Calculated properties

formula	symmetry	method	result
Bi2PbF8	C2/m, No. 12	r²SCAN	shortest Bi–F bond length 2.32 angstrom; shortest Pb–F bond length 2.57 angstrom
C2H8N4O3	P2_1/c, No. 14	r2SCAN+rVV10	shortest H–O bond length 0.98 angstrom; shortest H–N bond length 1.01 angstrom; shortest C–O bond length 1.26 angstrom; shortest C–N bond length 1.32 angstrom
TiCsON	Pca2_1, No. 29	r²SCAN	shortest Ti–O bond length 1.76 angstrom; shortest Ti–N bond length 1.94 angstrom; shortest Cs–O bond length 2.96 angstrom
AmCuCs2Cl6	Fm-3m, No. 225	r2SCAN+rVV10	shortest Cu–Cl bond length 2.49 angstrom; shortest Am–Cl bond length 2.72 angstrom; shortest Cs–Cl bond length 3.69 angstrom
Mo3ZrB2C2	Amm2, No. 38	r²SCAN	shortest B–B distance 1.88 angstrom; shortest Mo–C bond length 2.02 angstrom; shortest Zr–C bond length 2.23 angstrom
Y4Zn5Ge6	Cmc21	r²SCAN	shortest Zn–Ge bond length 2.49 angstrom; shortest Ge–Ge distance 2.50 angstrom; shortest Y–Ge bond length 2.89 angstrom
ReP3	Pnma, No. 62	r²SCAN	shortest P–P distance 2.21 angstrom; shortest Re–P bond length 2.35 angstrom
AlAuSc	P-62m, No. 189	r²SCAN	shortest Au–Al bond length 2.62 angstrom; shortest Sc–Au bond length 2.87 angstrom
CaBa2O2F2	I4/mmm, No. 139	r²SCAN	shortest Ca–O bond length 2.22 angstrom; shortest Ca–F bond length 2.39 angstrom; shortest Ba–F bond length 2.61 angstrom
Ga9La12Ge11	Amm2, No. 38	r²SCAN	shortest Ga–Ge bond length 2.64 angstrom; shortest Ge–Ge distance 2.66 angstrom; shortest La–Ga bond length 3.05 angstrom; shortest La–Ge bond length 3.15 angstrom
Mn2InO5	Cmcm	r2SCAN+U	shortest Mn–O bond length 1.86 angstrom; shortest In–O bond length 2.08 angstrom
HoTbRb2O4	P2/m, No. 10	r²SCAN	shortest Ho–O bond length 2.30 angstrom; shortest Tb–O bond length 2.32 angstrom; shortest Rb–O bond length 2.90 angstrom
CuYSe2	P2/m, No. 10	r²SCAN	shortest Cu–Se bond length 2.45 angstrom; shortest Y–Se bond length 2.86 angstrom
Au3Ag	I4/mmm, No. 139	r²SCAN	shortest Ag–Au bond length 2.90 angstrom; shortest Au–Au distance 2.90 angstrom
Cs2S5O16	P2_1, No. 4	r²SCAN	shortest S–O bond length 1.42 angstrom; shortest Cs–O bond length 3.11 angstrom
CoSrPH	P4/nmm, No. 129	r²SCAN	shortest Co–P bond length 2.21 angstrom; shortest Sr–H bond length 2.42 angstrom